| formula | symmetry | method | energy of mixing from GaN and InN in the F-43m structure [meV/atom] |
|---|---|---|---|
| InGa3N4 | P-43m, no. 215 | RPA@r2SCAN | 47.95 |
| In3GaN4 | P-43m, no. 215 | GFN1-xTB (tight binding) | -39.69 |